Calculated properties

Calculations on Eu_Ga in gallium nitride GaN with r2SCAN with HSE06 band edges yield a zero phonon line (hole capture at charge -1) of 2.63 eV, a relaxation energy (hole capture at charge -1) of 0.44 eV, a mean phonon energy (hole capture at charge -1) of 71 meV, an emission peak if radiative (hole capture at charge -1) of 2.19 eV and an emission width at 300 K (hole capture at charge -1) of 0.44 eV.
With r2SCAN with HSE06 band edges, we obtain for V on Te's site in K2TeO3 (P-3) a zero phonon line (hole capture at charge -1) of 2.69 eV, a relaxation energy (hole capture at charge -1) of 0.97 eV, a mean phonon energy (hole capture at charge -1) of 45 meV, a classical barrier to nonradiative capture (hole capture at charge -1) of 0.76 eV, an emission peak if radiative (hole capture at charge -1) of 1.72 eV and an emission width at 300 K (hole capture at charge -1) of 0.59 eV.
With r2SCAN with HSE06 band edges, we obtain for Nb_Zr in magnesium zirconium oxide Mg6ZrO8 (Fm-3m, No. 225) (remark: The perfect crystal gains by a distortion that a defect or a carrier set off in another calculation, so it is probably unstable at 0 K, and these numbers are for the undistorted form) a zero phonon line (hole capture at charge 0) of 4.50 eV.
Calculations on N vacancy in hexagonal antiperovskite Ba3SbN (P63/mmc) with r2SCAN+rVV10 with HSE06 band edges (remark: further charges may be stable) yield a zero phonon line (electron capture at charge +3) of 1.13 eV, a relaxation energy (electron capture at charge +3) of 0.41 eV, a mean phonon energy (electron capture at charge +3) of 23 meV, a lower bound on the Huang Rhys factor (electron capture at charge +3) of 17.7, a classical barrier to nonradiative capture (electron capture at charge +3) of 0.32 eV and an emission peak if radiative (electron capture at charge +3) of 0.72 eV.
Calculations on As_W in tungstenite (WS2) (P6_3/mmc, No. 194) with DD-RSH-CAM (remark: further charges may be stable) yield a zero phonon line (electron capture at charge 0) of 1.25 eV, a relaxation energy (electron capture at charge 0) of 0.03 eV, an emission peak if radiative (electron capture at charge 0) of 1.22 eV and an emission width at 300 K (electron capture at charge 0) of 0.10 eV.
With r2SCAN with HSE06 band edges, we obtain for Zr_Hf in rutile HfO2 (remark: further charges may be stable) a zero phonon line (hole capture at charge -2) of 5.21 eV, a relaxation energy (hole capture at charge -2) of 1.09 eV, a mean phonon energy (hole capture at charge -2) of 53 meV, a lower bound on the Huang Rhys factor (hole capture at charge -2) of 20.5, a classical barrier to nonradiative capture (hole capture at charge -2) of 3.90 eV and an emission peak if radiative (hole capture at charge -2) of 4.12 eV.
With r2SCAN with HSE06 band edges, we obtain for interstitial O in BaCa(CO3)2 (P21/m) (remark: further charges may be stable) a zero phonon line (electron capture at charge 0) of 4.30 eV.
Calculations on In_Ba in double perovskite Ba2InNbO6 with r2SCAN with HSE06 band edges yield a zero phonon line (hole capture at charge 0) of 2.73 eV, a relaxation energy (hole capture at charge 0) of 1.51 eV, a mean phonon energy (hole capture at charge 0) of 31 meV, a lower bound on the Huang Rhys factor (hole capture at charge 0) of 48.1, a classical barrier to nonradiative capture (hole capture at charge 0) of 0.25 eV and an emission peak if radiative (hole capture at charge 0) of 1.22 eV.
Calculations on Hf_Mg in magnesium hafnium oxide Mg2HfO4 (C2/m, No. 12) with r2SCAN with HSE06 band edges (remark: further charges may be stable) yield a zero phonon line (hole capture at charge +1) of 4.30 eV, a relaxation energy (hole capture at charge +1) of 1.60 eV, a mean phonon energy (hole capture at charge +1) of 54 meV, a lower bound on the Huang Rhys factor (hole capture at charge +1) of 29.7, a classical barrier to nonradiative capture (hole capture at charge +1) of 1.14 eV and an emission peak if radiative (hole capture at charge +1) of 2.70 eV.
Calculations on interstitial Ti in zinc-blende GaAs (F-43m) with HSE06 hybrid DFT (remark: further charges may be stable) yield a zero phonon line (electron capture at charge +2) of 0.79 eV, a relaxation energy (electron capture at charge +2) of 0.13 eV, a mean phonon energy (electron capture at charge +2) of 24 meV, an emission peak if radiative (electron capture at charge +2) of 0.66 eV and an emission width at 300 K (electron capture at charge +2) of 0.20 eV.
With HSE06 hybrid DFT, we obtain for B_i in rutile TiO2 (P4_2/mnm, No. 136) a zero phonon line (hole capture at charge +2) of 3.24 eV, a relaxation energy (hole capture at charge +2) of 0.98 eV, a mean phonon energy (hole capture at charge +2) of 83 meV, a lower bound on the Huang Rhys factor (hole capture at charge +2) of 11.8, a classical barrier to nonradiative capture (hole capture at charge +2) of 1.31 eV and an emission peak if radiative (hole capture at charge +2) of 2.26 eV.
With HSE06 hybrid DFT, we obtain for Bi_In in indium arsenide InAs (remark: further charges may be stable) a zero phonon line (electron capture at charge +2) of 0.27 eV, a relaxation energy (electron capture at charge +2) of 0.15 eV, a mean phonon energy (electron capture at charge +2) of 22 meV, a lower bound on the Huang Rhys factor (electron capture at charge +2) of 6.9 and a classical barrier to nonradiative capture (electron capture at charge +2) of 0.02 eV.
Calculations on Co on Ga's site in SrGa2Ge2O8 (P21/c) (site 4e at 0.43 0.08 0.73) with r2SCAN with HSE06 band edges (remark: further charges may be stable) yield a zero phonon line (electron capture at charge +1) of 3.47 eV, a relaxation energy (electron capture at charge +1) of 0.89 eV, a mean phonon energy (electron capture at charge +1) of 79 meV, an emission peak if radiative (electron capture at charge +1) of 2.58 eV and an emission width at 300 K (electron capture at charge +1) of 0.66 eV.
With r2SCAN with HSE06 band edges, we obtain for Nb_Hf in Hf3SiO8 (I-42m, No. 121) (4d site at (0, 0.5, 0.25)) a zero phonon line (hole capture at charge 0) of 4.05 eV, a relaxation energy (hole capture at charge 0) of 0.91 eV, a mean phonon energy (hole capture at charge 0) of 82 meV, a lower bound on the Huang Rhys factor (hole capture at charge 0) of 11.1, a classical barrier to nonradiative capture (hole capture at charge 0) of 2.71 eV and an emission peak if radiative (hole capture at charge 0) of 3.14 eV.
Calculations on Sn_Bi in bismuth aluminum oxide Bi3Al5O12 (Ia-3d, No. 230) with r2SCAN with HSE06 band edges yield a zero phonon line (hole capture at charge -1) of 2.18 eV, a relaxation energy (hole capture at charge -1) of 1.12 eV, a mean phonon energy (hole capture at charge -1) of 53 meV, a lower bound on the Huang Rhys factor (hole capture at charge -1) of 21.2, a classical barrier to nonradiative capture (hole capture at charge -1) of 0.25 eV and an emission peak if radiative (hole capture at charge -1) of 1.06 eV.
Calculations on O_i in orthorhombic CaTiO3 with r2SCAN with HSE06 band edges (remark: By its imaginary polar vibration the perfect crystal would distort at 0 K, and these numbers are for the undistorted form) yield a zero phonon line (electron capture at charge +1) of 2.90 eV, a relaxation energy (electron capture at charge +1) of 1.02 eV, a mean phonon energy (electron capture at charge +1) of 64 meV, a lower bound on the Huang Rhys factor (electron capture at charge +1) of 15.8, a classical barrier to nonradiative capture (electron capture at charge +1) of 0.87 eV and an emission peak if radiative (electron capture at charge +1) of 1.89 eV.
With r2SCAN with HSE06 band edges, we obtain for Mn_Zr in zirconium oxide ZrO2 (P4_2/nmc, No. 137) a zero phonon line (hole capture at charge -2) of 3.01 eV, a relaxation energy (hole capture at charge -2) of 1.21 eV, a mean phonon energy (hole capture at charge -2) of 46 meV, a lower bound on the Huang Rhys factor (hole capture at charge -2) of 26.5, a classical barrier to nonradiative capture (hole capture at charge -2) of 0.67 eV and an emission peak if radiative (hole capture at charge -2) of 1.81 eV.
With HSE06 hybrid DFT, we obtain for Pt_Zn in zinc indium gallium oxide ZnInGaO4 (R3m, No. 160) (remark: further charges may be stable) a zero phonon line (electron capture at charge +2) of 1.85 eV, a relaxation energy (electron capture at charge +2) of 1.10 eV, a mean phonon energy (electron capture at charge +2) of 61 meV, a classical barrier to nonradiative capture (electron capture at charge +2) of 0.13 eV, an emission peak if radiative (electron capture at charge +2) of 0.75 eV and an emission width at 300 K (electron capture at charge +2) of 0.67 eV.
With r2SCAN with HSE06 band edges, we obtain for O_i in scandium niobium oxide ScNbO4 (Pnc2, No. 30) a zero phonon line (electron capture at charge -1) of 2.82 eV, a relaxation energy (electron capture at charge -1) of 1.80 eV, a mean phonon energy (electron capture at charge -1) of 59 meV, a lower bound on the Huang Rhys factor (electron capture at charge -1) of 30.6, a classical barrier to nonradiative capture (electron capture at charge -1) of 0.14 eV and an emission peak if radiative (electron capture at charge -1) of 1.01 eV.
Calculations on W on Nb's site in Li3NbO4 (I-43m) with r2SCAN with HSE06 band edges yield a zero phonon line (hole capture at charge 0) of 4.54 eV, a relaxation energy (hole capture at charge 0) of 1.11 eV, a mean phonon energy (hole capture at charge 0) of 79 meV, a lower bound on the Huang Rhys factor (hole capture at charge 0) of 14.1, a classical barrier to nonradiative capture (hole capture at charge 0) of 2.65 eV and an emission peak if radiative (hole capture at charge 0) of 3.43 eV.
Calculations on Fe_i in cubic Sc2O3 (Ia-3, No. 206) with HSE06 hybrid DFT (remark: further charges may be stable) yield a zero phonon line (hole capture at charge +1) of 3.01 eV, a relaxation energy (hole capture at charge +1) of 0.93 eV, a mean phonon energy (hole capture at charge +1) of 70 meV, a lower bound on the Huang Rhys factor (hole capture at charge +1) of 13.2, a classical barrier to nonradiative capture (hole capture at charge +1) of 1.17 eV and an emission peak if radiative (hole capture at charge +1) of 2.09 eV.
With r2SCAN with HSE06 band edges, we obtain for W_Sb in monoclinic Ba2BiSbO6 (remark: further charges may be stable) a zero phonon line (hole capture at charge 0) of 2.22 eV, a relaxation energy (hole capture at charge 0) of 0.86 eV, a mean phonon energy (hole capture at charge 0) of 78 meV, a lower bound on the Huang Rhys factor (hole capture at charge 0) of 11.0, a classical barrier to nonradiative capture (hole capture at charge 0) of 0.54 eV and an emission peak if radiative (hole capture at charge 0) of 1.36 eV.
With r2SCAN with HSE06 band edges, we obtain for W_Ta in 1:2 ordered perovskite Ba3MgTa2O9 (remark: further charges may be stable) a zero phonon line (hole capture at charge 0) of 3.89 eV, a relaxation energy (hole capture at charge 0) of 0.95 eV, a mean phonon energy (hole capture at charge 0) of 79 meV, a lower bound on the Huang Rhys factor (hole capture at charge 0) of 12.0, a classical barrier to nonradiative capture (hole capture at charge 0) of 2.26 eV and an emission peak if radiative (hole capture at charge 0) of 2.94 eV.
With r2SCAN with HSE06 band edges, we obtain for W_Nb in lithium niobium oxide Li7NbO6 (R3, No. 146) (remark: The perfect crystal gains by a distortion that a defect or a carrier set off in another calculation, so it is probably unstable at 0 K, and these numbers are for the undistorted form) a zero phonon line (hole capture at charge 0) of 4.04 eV, a relaxation energy (hole capture at charge 0) of 1.09 eV, a mean phonon energy (hole capture at charge 0) of 88 meV, an emission peak if radiative (hole capture at charge 0) of 2.95 eV and an emission width at 300 K (hole capture at charge 0) of 0.76 eV.
Calculations on Cl_O in SrSc2(SeO3)4 (P-1, No. 2) (on the 2i (0.15, 0.65, 0.9) site) with r2SCAN with HSE06 band edges yield a zero phonon line (electron capture at charge +1) of 2.82 eV, a relaxation energy (electron capture at charge +1) of 1.69 eV, a mean phonon energy (electron capture at charge +1) of 47 meV, a lower bound on the Huang Rhys factor (electron capture at charge +1) of 35.8, a classical barrier to nonradiative capture (electron capture at charge +1) of 0.19 eV and an emission peak if radiative (electron capture at charge +1) of 1.13 eV.
With r2SCAN with HSE06 band edges, we obtain for W_i in Tb3WO6(BO3) (P6_3, No. 173) (remark: further charges may be stable) a zero phonon line (electron capture at charge +5) of 2.94 eV, a relaxation energy (electron capture at charge +5) of 1.46 eV, a mean phonon energy (electron capture at charge +5) of 47 meV, a lower bound on the Huang Rhys factor (electron capture at charge +5) of 31.0, a classical barrier to nonradiative capture (electron capture at charge +5) of 0.37 eV and an emission peak if radiative (electron capture at charge +5) of 1.47 eV.
With r2SCAN with HSE06 band edges, we obtain for Nb_Zr in Ba7Zr(BO3)6 (R-3, No. 148) (remark: further charges may be stable) a zero phonon line (hole capture at charge 0) of 3.46 eV, a classical barrier to nonradiative capture (hole capture at charge 0) of 1.13 eV and an emission peak if radiative (hole capture at charge 0) of 2.29 eV.
With r2SCAN with HSE06 band edges, we obtain for O vacancy in hexagonal BaAl2O4 (P63) (site 6c at 0.18 0.68 0.74) (remark: further charges may be stable) a zero phonon line (hole capture at charge +1) of 3.08 eV, a relaxation energy (hole capture at charge +1) of 1.88 eV, a mean phonon energy (hole capture at charge +1) of 51 meV, a lower bound on the Huang Rhys factor (hole capture at charge +1) of 37.1, a classical barrier to nonradiative capture (hole capture at charge +1) of 0.19 eV and an emission peak if radiative (hole capture at charge +1) of 1.19 eV.
Calculations on W_i in Ge with DD-RSH-CAM yield a zero phonon line (hole capture at charge 0) of 0.46 eV and a relaxation energy (hole capture at charge 0) of 0.51 eV.
Calculations on Nb_Zr in lutetium zirconium oxide Lu4Zr3O12 (P1, No. 1) (Wyckoff site 1a, x = 0.39, y = 0.69, z = 0.86) with r2SCAN with HSE06 band edges yield a zero phonon line (hole capture at charge 0) of 4.17 eV.
Calculations on W on Ta's site in Li5TaO5 (C2/m) with r2SCAN with HSE06 band edges yield a zero phonon line (hole capture at charge 0) of 3.85 eV, a relaxation energy (hole capture at charge 0) of 1.06 eV, a mean phonon energy (hole capture at charge 0) of 93 meV, a lower bound on the Huang Rhys factor (hole capture at charge 0) of 11.4, a classical barrier to nonradiative capture (hole capture at charge 0) of 1.85 eV and an emission peak if radiative (hole capture at charge 0) of 2.79 eV.
With r2SCAN with HSE06 band edges, we obtain for O_i in strontium gallium oxide SrGa2O4 (P2_1/c, No. 14) (remark: further charges may be stable) a zero phonon line (hole capture at charge -2) of 3.08 eV, a relaxation energy (hole capture at charge -2) of 1.23 eV, a mean phonon energy (hole capture at charge -2) of 44 meV, a lower bound on the Huang Rhys factor (hole capture at charge -2) of 28.0, a classical barrier to nonradiative capture (hole capture at charge -2) of 0.69 eV and an emission peak if radiative (hole capture at charge -2) of 1.85 eV.